Computed values

Q: What does r2SCAN+SOC give for MnFeAl4 (P4/mmm)?
A: The density of states within about 0.4 eV of the Fermi energy is 0.584 states/eV per atom, the largest single-site spin moment (m_max) is 2.485 Bohr magnetons and the largest single-atom μ_orb (magnitude) is 0.030 Bohr magnetons.

Q: What does MACE-MPA-0 (machine-learned potential) give for NaCaCl3 (R3c)?
A: The bulk modulus is 23 GPa.